First-principles data

## ordered WS1.5Se0.5 (No. 44)
HSE06 results
atomic volume: 18.9 Å3/atom

## RbS4TlY2 (No. 187), in the unit cell of RbY2TlSe4
vdW-DF-C09 results
theoretical Eg^dir: 2.671 eV